Calculated properties

reaction SiH3N(CH3)2* → N(CH3)2* + SiH3* on Si-terminated tetragonal MoSi2(112) precovered with 12.1 O per nm², supercell area of 1.24 nm² by harmonic transition-state theory on r²SCAN+rVV10//rev-vdW-DF2 (remark: the same calculation in rev-vdW-DF2 missed its lab check on clean surfaces' barriers; the surface itself rearranges; the layer has a lower arrangement that the search missed; may include a further rebuilding of the surface; may be too fast, as any rise to the separated fragments isn't counted) → base-10 logarithm of the forward reaction rate constant in s⁻¹ at 200 °C -2.4, base-10 logarithm of the forward reaction rate constant in s⁻¹ at 300 °C 0.3, base-10 logarithm of the forward reaction rate constant in s⁻¹ at 400 °C 2.1
elementary step BH₂Cl* + * → BHCl* + H* on Ir(111) by harmonic transition-state theory on rev-vdW-DF2 (remark: this method missed its lab check on barriers; only an estimate, as no saddle converged) → base-10 logarithm of the forward reaction rate constant in s⁻¹ at 200 °C 10.1, base-10 logarithm of the forward reaction rate constant in s⁻¹ at 300 °C 10.6, base-10 logarithm of the forward reaction rate constant in s⁻¹ at 400 °C 10.9, log10(k_rev/s⁻¹) at 300 °C, per site at unit coverages 9.8, log10 of the fraction of gas-phase collisions with the surface that lead to reaction at 300 °C 0.0
the reaction Ru(PF2)(PF3)* → Ru(PF3)* + PF2* on Ru(0001) by harmonic transition-state theory on rev-vdW-DF2 (remark: this method missed its lab check on barriers) → base-10 logarithm of the forward reaction rate constant in s⁻¹ at 200 °C 4.9, base-10 logarithm of the forward reaction rate constant in s⁻¹ at 300 °C 6.3, base-10 logarithm of the forward reaction rate constant in s⁻¹ at 400 °C 7.4
the reaction SiHF* → SiH* + F* on Si-terminated CoSi2(111) by harmonic transition-state theory on optB88-vdW//rev-vdW-DF2 (remark: the same calculation in rev-vdW-DF2 missed its lab check on barriers) → base-10 logarithm of the forward reaction rate constant in s⁻¹ at 200 °C 2.4, base-10 logarithm of the forward reaction rate constant in s⁻¹ at 300 °C 4.2, base-10 logarithm of the forward reaction rate constant in s⁻¹ at 400 °C 5.4, log10(k_rev/s⁻¹) at 300 °C, per site at unit coverages 7.2
the reaction C2H2* → 2 CH* on Si-terminated NbSi2(10-12) by harmonic transition-state theory on rev-vdW-DF2 (remark: this method missed its lab check on barriers) → base-10 logarithm of the forward reaction rate constant in s⁻¹ at 200 °C 5.8, base-10 logarithm of the forward reaction rate constant in s⁻¹ at 300 °C 7.1, base-10 logarithm of the forward reaction rate constant in s⁻¹ at 400 °C 8.1, log10(k_rev/s⁻¹) at 300 °C, per site at unit coverages 3.5, log10 of the fraction of gas-phase collisions with the surface that lead to reaction at 300 °C 0.0
the reaction RuCp2* → Ru(Cp)* + (Cp)* on Ru/Si-terminated CsCl-type RuSi(110) by harmonic transition-state theory on RPBE//rev-vdW-DF2 (remark: the saddle is mainly another motion than the bond's breaking; the reactant is unbound in this method, so this means little) → base-10 logarithm of the forward reaction rate constant in s⁻¹ at 200 °C -14.3, base-10 logarithm of the forward reaction rate constant in s⁻¹ at 300 °C -9.5, base-10 logarithm of the forward reaction rate constant in s⁻¹ at 400 °C -6.2
the reaction AlH(CH3)2* → Al(CH3)2* + H* on Al-terminated Al3Ta(110) by harmonic transition-state theory on rev-vdW-DF2 (remark: this method missed its lab check on barriers) → base-10 logarithm of the forward reaction rate constant in s⁻¹ at 200 °C 7.3, base-10 logarithm of the forward reaction rate constant in s⁻¹ at 300 °C 8.5, base-10 logarithm of the forward reaction rate constant in s⁻¹ at 400 °C 9.4, log10 of the fraction of gas-phase collisions with the surface that lead to reaction at 300 °C 0.0
CH₃CCH* → CH₂CCH* + H* on the Si-terminated TaSi₂(101̄2) surface by harmonic transition-state theory on r²SCAN+rVV10//rev-vdW-DF2 (remark: the same calculation in rev-vdW-DF2 missed its lab check on barriers) → base-10 logarithm of the forward reaction rate constant in s⁻¹ at 200 °C 6.5, base-10 logarithm of the forward reaction rate constant in s⁻¹ at 300 °C 7.5, base-10 logarithm of the forward reaction rate constant in s⁻¹ at 400 °C 8.3, log10 of the fraction of gas-phase collisions with the surface that lead to reaction at 300 °C 0.0
elementary step CH₃N(C)CHCH(O)N(CH)CH₃* + * → CH₃N(C)CH(O)CHN(C)CH₃* + H* on Co(0001) by harmonic transition-state theory on RPBE//rev-vdW-DF2 → base-10 logarithm of the forward reaction rate constant in s⁻¹ at 200 °C 11.2, base-10 logarithm of the forward reaction rate constant in s⁻¹ at 300 °C 11.6, base-10 logarithm of the forward reaction rate constant in s⁻¹ at 400 °C 11.9, log10(k_rev/s⁻¹) at 300 °C, per site at unit coverages 5.6
the reaction CF3C(O)2CHC(O)CF2O* → CF3C(O)2CHC(O)CFO* + F* on Cu(111) by harmonic transition-state theory on optB88-vdW//rev-vdW-DF2 (remark: the same calculation in rev-vdW-DF2 missed its lab check on barriers; the saddle is mainly another motion than the bond's breaking) → base-10 logarithm of the forward reaction rate constant in s⁻¹ at 200 °C 10.4, base-10 logarithm of the forward reaction rate constant in s⁻¹ at 300 °C 10.8, base-10 logarithm of the forward reaction rate constant in s⁻¹ at 400 °C 11.1, log10(k_rev/s⁻¹) at 300 °C, per site at unit coverages 3.5
the reaction Ta(HF)NF3* → TaNF3* + HF* on N-terminated ε-TaN(10-11) by harmonic transition-state theory on rev-vdW-DF2 (remark: this method missed its lab check on barriers; freeing the products takes more than this barrier; only an estimate, as no saddle converged; a reactant or product has no intact minimum; further bonds break past the saddle) → base-10 logarithm of the forward reaction rate constant in s⁻¹ at 200 °C 12.7, base-10 logarithm of the forward reaction rate constant in s⁻¹ at 300 °C 12.6, base-10 logarithm of the forward reaction rate constant in s⁻¹ at 400 °C 12.6
elementary step CH₃CCH₃* + * → CH₃CCH₂* + H* on W(110) by harmonic transition-state theory on r²SCAN+rVV10//rev-vdW-DF2 (remark: the same calculation in rev-vdW-DF2 missed its lab check on barriers) → base-10 logarithm of the forward reaction rate constant in s⁻¹ at 200 °C 13.0, base-10 logarithm of the forward reaction rate constant in s⁻¹ at 300 °C 13.1, base-10 logarithm of the forward reaction rate constant in s⁻¹ at 400 °C 13.1, log10(k_rev/s⁻¹) at 300 °C, per site at unit coverages 1.1
the reaction CH2CHC(O)CHCHCHC* + O* → CH2CHC(O)CHCCHC* + OH* on Rh(111) by harmonic transition-state theory on optB88-vdW//rev-vdW-DF2 (remark: the same calculation in rev-vdW-DF2 missed its lab check on barriers) → log10 of the forward reaction rate per site in s⁻¹ at unit coverages and 200 °C -2.1, log10 of the forward reaction rate per site in s⁻¹ at unit coverages and 300 °C 0.6, log10 of the forward reaction rate per site in s⁻¹ at unit coverages and 400 °C 2.6, log10(k_rev/s⁻¹) at 300 °C, per site at unit coverages 3.3
the reaction CHNH2* → CNH2* + H* on Sc/Si-terminated ScSi(010) (axes c < a < b) by harmonic transition-state theory on rev-vdW-DF2 (remark: this method missed its lab check on barriers; the program warned about an electronic state) → base-10 logarithm of the forward reaction rate constant in s⁻¹ at 200 °C 4.8, base-10 logarithm of the forward reaction rate constant in s⁻¹ at 300 °C 6.2, base-10 logarithm of the forward reaction rate constant in s⁻¹ at 400 °C 7.2, log10(k_rev/s⁻¹) at 300 °C, per site at unit coverages 4.9
reaction MoBr₄* + B* → MoBr₃* + BBr* on the Mo(110) surface by harmonic transition-state theory on optB88-vdW//rev-vdW-DF2 (remark: the same calculation in rev-vdW-DF2 missed its lab check on barriers; only an estimate, as no saddle converged; a reactant or product has no intact minimum; further bonds break past the saddle) → log10 of the forward reaction rate per site in s⁻¹ at unit coverages and 200 °C 3.2, log10 of the forward reaction rate per site in s⁻¹ at unit coverages and 300 °C 4.8, log10 of the forward reaction rate per site in s⁻¹ at unit coverages and 400 °C 6.0
NiCl₂* + SiH₃* → NiCl* + SiH₃Cl* step on the (111) surface of NiSi with mixed Ni/Si termination by harmonic transition-state theory on RPBE//rev-vdW-DF2 (remark: a lower minimum lies just before the saddle; further bonds break past the saddle) → log10 of the forward reaction rate per site in s⁻¹ at unit coverages and 200 °C 7.6, log10 of the forward reaction rate per site in s⁻¹ at unit coverages and 300 °C 8.3, log10 of the forward reaction rate per site in s⁻¹ at unit coverages and 400 °C 8.9
dissociation step *CH₃NC(CH₃)NCH₂ → *CH₃CNCH₃ + *CH₂N on the (111) facet of Al₃Sc terminated by both Al and Sc by harmonic transition-state theory on rev-vdW-DF2 (remark: this method missed its lab check on barriers) → base-10 logarithm of the forward reaction rate constant in s⁻¹ at 200 °C 4.0, base-10 logarithm of the forward reaction rate constant in s⁻¹ at 300 °C 5.4, base-10 logarithm of the forward reaction rate constant in s⁻¹ at 400 °C 6.4, log10(k_rev/s⁻¹) at 300 °C, per site at unit coverages 3.3, log10 of the fraction of gas-phase collisions with the surface that lead to reaction at 300 °C 0.0
reaction Ni(dmap)2* → Ni(CH3N(CH2)CH2CH(CH3)O)(dmap)* + H* on Ni-terminated δ-Ni2Si(100) (axes b < a < c), dmap: 1-dimethylamino-2-propoxide by harmonic transition-state theory on optB88-vdW//rev-vdW-DF2 (remark: the same calculation in rev-vdW-DF2 missed its lab check on barriers) → base-10 logarithm of the forward reaction rate constant in s⁻¹ at 200 °C 1.6, base-10 logarithm of the forward reaction rate constant in s⁻¹ at 300 °C 3.5, base-10 logarithm of the forward reaction rate constant in s⁻¹ at 400 °C 4.9, log10(k_rev/s⁻¹) at 300 °C, per site at unit coverages 0.3, log10 of the fraction of gas-phase collisions with the surface that lead to reaction at 300 °C 0.0
the reaction Ti(N(CH3)2)4* → Ti(CH3NCH2)(N(CH3)2)3* + H* on Si-terminated TiSi(210) (axes b < c < a) by harmonic transition-state theory on rev-vdW-DF2 (remark: this method missed its lab check on barriers) → base-10 logarithm of the forward reaction rate constant in s⁻¹ at 200 °C 7.0, base-10 logarithm of the forward reaction rate constant in s⁻¹ at 300 °C 8.0, base-10 logarithm of the forward reaction rate constant in s⁻¹ at 400 °C 8.7, log10(k_rev/s⁻¹) at 300 °C, per site at unit coverages 8.5, log10 of the fraction of gas-phase collisions with the surface that lead to reaction at 300 °C 0.0
reaction Ir(acac)(CO)* → Ir(CO)* + acac* on Si-terminated IrSi(011) (axes b < a < c), acac: acetylacetonate by harmonic transition-state theory on RPBE//rev-vdW-DF2 (remark: the barrier may be far too high, as the path may not begin at the reactant's lowest pose) → base-10 logarithm of the forward reaction rate constant in s⁻¹ at 200 °C 2.5, base-10 logarithm of the forward reaction rate constant in s⁻¹ at 300 °C 4.6, base-10 logarithm of the forward reaction rate constant in s⁻¹ at 400 °C 6.1, log10(k_rev/s⁻¹) at 300 °C, per site at unit coverages 6.3
reaction cyclo[C(CHC)CCHCHCH]* → cyclo[CCCHCHCH]* + CHC* on Al-terminated RuAl(100) by harmonic transition-state theory on r²SCAN+rVV10//rev-vdW-DF2 (remark: the same calculation in rev-vdW-DF2 missed its lab check on barriers) → base-10 logarithm of the forward reaction rate constant in s⁻¹ at 200 °C 1.0, base-10 logarithm of the forward reaction rate constant in s⁻¹ at 300 °C 3.2, base-10 logarithm of the forward reaction rate constant in s⁻¹ at 400 °C 4.7, log10(k_rev/s⁻¹) at 300 °C, per site at unit coverages 3.5
the reaction Cu(cod)* → Cu(cyclo[CH2CH2CHCHCH2CHCHCH])* + H* on Al-terminated θ-CuAl2(001), cod: 1,5-cyclooctadiene by harmonic transition-state theory on RPBE//rev-vdW-DF2 (remark: the barrier may be too low, as DFT didn't follow the whole path) → base-10 logarithm of the forward reaction rate constant in s⁻¹ at 200 °C 3.0, base-10 logarithm of the forward reaction rate constant in s⁻¹ at 300 °C 4.9, base-10 logarithm of the forward reaction rate constant in s⁻¹ at 400 °C 6.3, log10(k_rev/s⁻¹) at 300 °C, per site at unit coverages 5.4
the reaction IrH(CO)3* + H* → Ir(CO)3* + H2* on Al/Ir-terminated IrAl(110) by harmonic transition-state theory on RPBE//rev-vdW-DF2 (remark: only an estimate, as no saddle converged) → log10 of the forward reaction rate per site in s⁻¹ at unit coverages and 200 °C -0.3, log10 of the forward reaction rate per site in s⁻¹ at unit coverages and 300 °C 2.0, log10 of the forward reaction rate per site in s⁻¹ at unit coverages and 400 °C 3.5, log10(k_rev/s⁻¹) at 300 °C, per site at unit coverages 4.3
the reaction SiH3SiH2SiH2* → SiH2SiH2* + SiH3* on Si-terminated MnP-type RhSi(011) (axes b < a < c) by harmonic transition-state theory on rev-vdW-DF2 (remark: this method missed its lab check on barriers) → base-10 logarithm of the forward reaction rate constant in s⁻¹ at 200 °C 6.8, base-10 logarithm of the forward reaction rate constant in s⁻¹ at 300 °C 7.9, base-10 logarithm of the forward reaction rate constant in s⁻¹ at 400 °C 8.7, log10(k_rev/s⁻¹) at 300 °C, per site at unit coverages -0.1